Simulation summary

[PET-OMat-S (machine-learned potential)] TiCo6Ge6(10-11) (P6/mmm), 3.8 Å film: E_surf = 1.35 J/m^2